Compound & System & Method & Remark & Smallest-magnitude ¹¹B A-tensor principal component [MHz] & Intermediate-magnitude principal value of A(¹¹B) [MHz] & Largest-magnitude principal value of the ¹¹B hyperfine tensor [MHz] & Core contribution to A_iso(¹¹B) [MHz] \\
\hline
h-boron nitride & N_B-V_B, at the measured lattice, charge +1, spin 1, about C2v symmetry, nucleus: B with 3 N at 1.43 to 1.46 Å, 2.37 Å from the atom with the most spin, mean of 2 alike & HSE06 hybrid DFT & in a test radical the isotropic part was over 25% off the all-electron value & -0.81 & 1.47 & -2.72 & -2.07 \\